Calculated properties

orthorhombic yttrium scandium gallium nitride Y3Sc4GaN8 [Pmmm, No. 47], +2% uniaxial strain along [100]
functional: HSE06+D3(BJ)-ATM
calculated smallest direct gap: 1.115 eV

monoclinic Ge2SiN4 [P21/m, No. 11], +1.5% biaxial strain in the (001) plane, other dimensions held
functional: PBE0@PBE
calculated smallest direct gap: 4.933 eV